Computed values

Q: What does DD-PBE0 give for a single F-for-O substitution in a low-density model of amorphous InGaZnO4 at 4.75 g/cm³ (O site, d(In–O) = 2.11, 2.14, 2.26 Å in the defect-free cell) (remark: a learned potential made the glass; not checked against measurements; one site in one model)?
A: The (+/−) charge transition level below the CBM is 0.19 eV.